First-principles data

Within r2SCAN, orthorhombic WTaB (101) (space group Cmcm) is found to have a workfunction of 4.80 eV.